Compound & Space group & Functional & Remark & Mass density [g/cm3] \\
\hline
InCrO4F & C2/m & r2SCAN & - & 3.80 \\
La2RhIrGa4 & Amm2 & r2SCAN & elastically unstable & 8.73 \\
Sn$_{2}$AuPtLa & P2$_{1}$/m, no. 11 & r2SCAN & - & 10.9 \\
Na$_{2}$TbWO$_{8}$P & Ibca, no. 73 & r2SCAN & - & 4.82 \\
YbNaCs$_{2}$Cl$_{6}$ & Fm-3m, no. 225 & r²SCAN+rVV10 & - & 3.79 \\
Be$_{12}$Au & I4/mmm, no. 139 & r2SCAN & elastically unstable & 4.44 \\
Fe$_{5}$Ba$_{7}$Ge$_{2}$O$_{20}$ & R-3m, no. 166 & r²SCAN+U & - & 5.97 \\
GaCuPtTi & F-43m, no. 216 & r2SCAN & elastically unstable & 10.9 \\
InPt$_{2}$SrGe & P4/nmm, no. 129 & r2SCAN & - & 10.4 \\
AuLa$_{4}$Ge$_{3}$ & Pmm2, no. 25 & r2SCAN & - & 7.32 \\
LiSbF$_{4}$ (lithium tetrafluoroantimonate(III)) & P2$_{1}$3, no. 198 & r2SCAN & - & 4.24 \\
CuYBaTeSe$_{2}$ & Cmcm, no. 63 & r²SCAN+rVV10 & elastically unstable & 5.68 \\